r2SCAN on r2SCAN+rVV10 geometries predicts that a surface Ti atom (bonded to 5 N, and to F of the adsorbate; 0.1 Å above the adsorbate-free surface's top heavy atom; one of 3 alike) beside reacted NF3 (split into N (on N and Ti) and 3 × F (on Ti)) on pristine TiN(100) (coverage 0.86 per nm²) (remark: other products may be lower) has a Bader charge of Ti (ground state) of 2.06 e, a Bader charge of Ti (with the core hole, counting its charge) of 1.70 e and a range of the initial-state Ti 2p3/2 shifts over the like atoms (highest less lowest) of 0.05 eV.